adsorbate-free AlN(10-10), band of the rock of CH3 bonded to N (mixed with the antisymmetric N-C stretch of CH3 bonded to N; the lower in wavenumber of 2 such; 12 modes per cell) at the reacting site after the step Hf(NMe2)4 → Hf(NMe2)3* + NMe2*, 0.9 nm² cell; PBEsol (remark: the product may have lower forms); harmonic vibrational frequency (intensity-weighted average): 1093 cm⁻¹
non-crystalline In–Ga–Zn oxide with [In]:[Ga]:[Zn] = 1:3:2, O atom (bonded to 1 In and 2 Zn; to 1 In and 3 Zn without the defect; 3.45 Å from the defect) at an O vacancy with one H 3.9 Å away (charge -1; as H on metal; the missing O was bonded to 2 Ga and 1 Zn; the metals nearest to the vacant site are Zn at 1.2 Å, Ga at 1.8 Å, Ga at 2.2 Å, Zn at 3.1 Å and Zn at 3.6 Å); r2SCAN (remark: not checked against measurements; a learned potential made the glass; metals trap two of the electrons, and in HSE06 such forms are almost never as stable as charge +1; includes a lasting rearrangement of the glass; without the cell's charged background, about 0.2 eV higher per unit of positive charge; with the core hole its sign may differ); ΔE_B(O 1s, initial state) with respect to the pristine-film O average: -0.47 eV; initial-state oxygen 1s core-electron binding energy minus that of the same atom without the defect: -0.39 eV
α-aluminium oxide, oxygen self-interstitial paired with aluminum-site silicon, charge 0, spin 1/2, about C1 symmetry, nucleus: O with 4 Al at 1.86 to 1.98 Å, 4.04 Å from the atom with the most spin; HSE06 (remark: this charge is never the stable one); smallest-magnitude principal value of the ¹⁷O hyperfine tensor: -14.1 MHz; oxygen-17 hyperfine interaction tensor eigenvalue with the middle absolute value: -14.1 MHz; ¹⁷O principal hyperfine coupling constant (largest in magnitude): -29.6 MHz; core spin-polarisation contribution to A_iso(¹⁷O): 3.79 MHz
hafnium diboride [P6/mmm], osmium diffusing interstitially; RPBE on r²SCAN geometries (remark: not checked against measurements; may not be converged with the cell's size); formation energy of the highest transition state for Os migration, referenced to bulk Os: 13.22 eV
bare CoSi2(111), ending in a Si-Co-Si trilayer, ordered monolayer of the thiol C10H5F17S (R-SH → RS* + ½ H2, R = 1H,1H,2H,2H-perfluorodecyl), 2.34 molecules per nm², 2 per cell; optB88-vdW on rev-vdW-DF2 geometries (remark: not checked against measurements); ΔE_rxn per molecule (vs uncoated surface + gas, negative if favourable): -2.39 eV
SiO2 on the {0001} faces of 4H-SiC, added N atom (bonded to 3 Si at 1.78 to 1.97 Å; 0.3 Å into the amorphous SiO2 from the interface at the Si face (0001) of 4H-SiC) at a C dangling bond (backed by three Si, a C adatom over a second-layer C) with N in place of the C (charge -1; spin moment 1 μB; 0.3 Å into the amorphous SiO2 from the interface at the Si face (0001) of 4H-SiC) in a stack; HSE06 ΔSCF (remark: atoms' shifts narrowly missed their lab check; one small model of the interface; the mean of any spin-split line; its carriers may lie in a trap of the stack's own; atoms move off their sites); N 1s core-electron binding energy (CEBE) from the 4H-SiC VBM, with one-line calibration to experiment: 393.81 eV
CH3CH2OH* → CH2CH2OH* + H* on Ru(0001) precovered with 2.9 tmm nm⁻², 1.02 nm² cell, tmm: trimethylenemethane; harmonic transition-state theory on rev-vdW-DF2 (remark: this method missed its lab check on clean surfaces' barriers); decadic logarithm of the forward rate coefficient in s⁻¹ at 200 °C: -2.4; decadic logarithm of the forward rate coefficient in s⁻¹ at 300 °C: -0.2; decadic logarithm of the forward rate coefficient in s⁻¹ at 400 °C: 1.4; log10 of the reverse reaction rate per site in s⁻¹ at unit coverages and 300 °C: 5.2; log10 of the reactive uptake coefficient at 300 °C, excluding site blocking by the layer: -13.2
interstitial B at the metastable form of the coincidence interface of Al-terminated θ-CuAl2(001) with Ta-terminated WC-type TaN(0001), one solute atom per 1.08 nm², matched at 3:15 surface cells, rotated by 15°, TaN strained by 0.1% and -3.7%; PBEsol (remark: the same calculation in r2SCAN missed its lab check; an idealized interface, with no sites tried inside the TaN; the clean interface may be only metastable; the fracture surfaces are metastable; the conductor would break within itself first); Rice-Wang ΔW_sep per solute, solute retained on the cleaved CuAl2 surface (< 0 embrittling): 0.52 eV
monoclinic hafnium dioxide [P2_1/c], hafnium-site tantalum paired with oxygen-site nitrogen, on the O site with 4 Hf neighbours at a mean 2.20 Å, net spin 1 μB at charge +1 and 0 μB at charge 0, in a metastable form at charge +1; r²SCAN + one-dimensional multiphonon theory with HSE06 coupling (remark: one charge is never the lowest (negative U); the host also self-traps holes; from an extrapolated curve; other routes probably dominate; such values missed their lab check badly, and real capture can be far faster); direct multiphonon hole capture cross-section at 300 K, charge state 0: 7.1e-19 cm²
gaseous MoCl4(NCMe)2, name: bis(acetonitrile)tetrachloromolybdenum; binary-encounter-Bethe (BEB) theory on G0W0 levels//ωB97X-D3(BJ) (remark: not checked against measurements); peak total electron-impact ionisation cross-section: 35.3 Å²; electron energy at the peak of the ionisation cross section: 68 eV
hydroxylated rutile SnO2(110) bearing 4.7 terminal and 4.7 bridging OH nm⁻², in which Br has replaced 4.7 OH nm⁻², 1.29 nm² cell; r²SCAN+rVV10 (remark: sensitive to the slab's thickness); mean Bader charge before modification of surface Sn bonded to 1 Br of the added atoms: 2.60 e; average Bader charge on surface Sn atoms with 1 added Br, after surface modification: 2.47 e; mean Sn–O back-bond length before modification, for back bonds that stay intact, surface Sn bonded to 1 of the added Br: 2.078 Å; mean d(Sn–O) of intact back bonds, post-modification, surface Sn with 1 added Br: 2.076 Å
16-formula-unit cell of α-PbO2-phase TiO2 containing 1 Zn and 1 W in place of Ti atoms, lowest arrangement found, stress-free; PBEsol (remark: the same calculation in r2SCAN+rVV10 missed its lab check; these methods wrongly put other TiO2 phases below rutile; the α-PbO2-type cell's phonons weren't tested); E_rel (rutile reference): -9.2 meV per formula unit
C on Si's site with added H near the interface of pseudomorphic Si0.75Ge0.25 on Si(001), 3.4 Å into the Si0.75Ge0.25 from interface 1; TASK (remark: one site in one model; shallow levels aren't counted); energetically favoured charge state with E_F at the top of the Si0.75Ge0.25 valence band: 0.00 e; charge state with the lowest formation energy for E_F at the CBM of Si0.75Ge0.25: -1 e
Ti45Si30O25 (amorphous), melt-quenched, atoms at rest; r²SCAN + Kubo-Greenwood on PBEsol geometries (remark: this method missed its lab check on glasses; a learned potential made the glass); ρ(T → 0): 246 μΩ-cm
cristobalite-like germanium(IV) selenide [I-42d], germanium-site barium; r²SCAN+rVV10 (remark: this charge state isn't settled); Bader charge on Ba for defect charge state q = +2: 1.48 e; Bader charge on Ba for defect charge state q = +1: 1.47 e; Bader charge on Ba for defect charge state q = 0: 1.44 e; Bader charge on Ba for defect charge state q = -2: 1.40 e
zinc-blende Si0.5Ge0.5, vanadium at an interstitial site, an ordered alloy, charge +2, spin 3/2, about Td symmetry, nucleus: Si with 4 Ge at 2.39 to 2.47 Å and 1 V at 2.51 Å, 2.51 Å from the atom with the most spin, mean of 4 alike; PBEsol on HSE06 geometries (remark: the isotropic part lacks core polarization); Fermi-contact hyperfine coupling a for silicon-29: 7.64 MHz; silicon-29 dipolar hyperfine coupling constant (A∥ − A_iso)/2: 0.02 MHz
β-ZrF4(100) + 1 ZrF4 unit, reaction Zr(HCOO)4* → Zr(HCOO)4(g) at the added Zr atom (originally bonded to 6 F), 1.54 nm² cell; rev-vdW-DF2//r²SCAN+rVV10 (remark: not checked against measurements); energy required for desorption of the etch product: 2.93 eV
hydroxylated α-cristobalite SiO2(101) (single silanols, 4.9 OH/nm²), band of the Hf-O stretch of OH bonded to Hf (one mode per cell) at the reacting site after the step Hf-O-H* + Hf(NMe2)4 → Hf-O-Hf(NMe2)3* + HNMe2 (earlier: HfCl4 binds at O-H and loses Cl as HCl, then H2O replaces the grafted group's Cl with OH, releasing HCl (three times)), 1.6 nm² cell; rev-vdW-DF2 (remark: such values missed their lab check in r2SCAN+rVV10; the product may have lower forms; less sure, as it couples to atoms that were held); harmonic vibrational frequency: 608 cm⁻¹
amorphous In2O3 (a-In2O3), In atom (bonded to 5 O at 2.06 to 2.20 Å), defect-free, quenched sample 6; r²SCAN with semicore states (remark: such values missed their lab check, which had only other elements; a learned potential made the glass); C_Q(¹¹⁵In): 208 MHz
non-crystalline Si2N2O, reaction Si-N + HCl → Si-Cl + H-N of one molecule with one Si-N bond, at one 1.72 Å bond picked for a low transition state, with the attacked Si bonded to 1 O and 3 N, and the leaving N to 3 Si at angles of 87° and 122° to the bond; PBE0-D3(BJ) on r²SCAN+rVV10 geometries (remark: a learned potential made the glass; the attacked bond doesn't fully break); computed cell bandgap at the Γ point after the reaction: 4.97 eV
NH-decorated O vacancy near the interface of orthorhombic HfO2(100) on an amorphous SiO2 layer, 0.7 Å into the orthorhombic HfO2 from interface 1; r2SCAN (remark: one site in one model; shallow levels aren't counted; the passivant doesn't stay bonded at the defect; includes a wider rearrangement of the stack; its depth differs with its charge); stable charge state with the Fermi level at the VBM of orthorhombic HfO2: 5 e; preferred charge state with E_F at the bottom of the conduction band of orthorhombic HfO2: 0.00 e
GaN (P63mc) at a doping level of 1.2×10²¹ cm⁻³ (2.78% substitution of Ga by Zr), periodic array of neutral dopants, at the undoped r2SCAN lattice, no spin-orbit coupling; HSE06 on r²SCAN geometries (remark: not checked against measurements); carrier group velocity at the Fermi surface divided by that of the pristine host band, corrected for the array's zone folding: 0.99; spectral weight of the unfolded band at the Fermi surface: 95 %; projection of the band onto Zr atoms at the Fermi surface: 2.0 %; wavefunction weight of the undoped band on the replaced atom at k_F: 1.0 %
reaction SiH3Cl* → SiH3* + Cl* on Co/Si-terminated CoSi(100) precovered with 8.5 Cl per nm², 1.17 nm² cell; rev-vdW-DF2 (remark: this method missed its lab check on clean surfaces' barriers; the saddle has no imaginary mode on a rigid slab; the layer rearranges into a higher form than its reference, and a lower one may exist); transition-state energy relative to the gas-phase reactant: 2.97 eV
reaction H2* → 2 H* on Ru/Si-terminated CsCl-type RuSi(110) precovered with 8.2 Cl per nm², 0.97 nm² cell; rev-vdW-DF2 (remark: the layer has a lower arrangement that the search missed; the surface itself rearranges; the search may have missed a lower arrangement of the layer); stretched H–H distance of the dissociating bond in the transition state: 1.21 Å; modulus of the imaginary harmonic frequency of the transition structure on a rigid slab: 509 cm⁻¹; net Bader charge on the adsorbate in the activated complex: 0.03 e; ZPE correction to the forward barrier: -0.08 eV